Au3In4Sn2 (P3m1)
functional: PET-OMat-S (machine-learned potential)
cell volume per atom: 25.3 A^3/atom

geikielite (MgTiO3) (R-3), -1% uniaxial strain along [11-20]
functional: GGA-PBEsol
remark: doubtful: the k-points may have missed a band edge, or a crossing of bands
conduction-band effective mass: 3.53 m_e

HfTi2SiO8 (Pm)
functional: GLLB-SC
conduction-band effective mass: 1.53 m_e

rock-salt TiN (Fm-3m)
functional: TPSS
N(E) within ~0.2 eV of EF: 0.417 states/eV per atom
mean carrier speed at the Fermi energy: 7.145 10⁵ m/s

Fe3PtNi (P4mm)
functional: GGA-PBE
remark: doubtful: it includes the strain energy of another functional's geometry
formation energy per atom: -0.04 eV atom⁻¹

ordered ZnSe0.5Te0.5 (R3m)
functional: PBE+D3
theoretical bandgap energy: 0.54 eV
experimental value: ZnSe0.5Te0.5 (alloy, F-43m): band gap = 2.3 eV

perovskite NaMgF3 (Pnma), (001) plane strained biaxially by +2.25%, remaining dimensions unchanged
functional: GGA-PBEsol
theoretical Eg^dir: 6.551 eV

InAl2N3 (Cm), +1.6% isotropic strain within the (100) plane
functional: GGA-PBE
maximum distance from Al to its first-shell neighbors: 1.997 Å
strain along the (100) plane normal: -1.203 %